First-principles data

Formula	Symmetry	Case	Theory	Remark	Result	lab value
Ga4TeSeS2	-	two-dimensional (2D) nanosheet	HSE06 hybrid DFT	doubtful: it includes the strain energy of another functional's geometry	ΔE_mix vs. isostructural 2D Ga2SeS and 2D Ga2TeS -0.100 meV atom⁻¹	-
h-MgO	P6_3/mmc, No. 194	(10-10) surface plane, 15.1 Å film	DFT-LDA	-	EA 2.48 eV	MgO (Fm-3m): electron affinity = 1 eV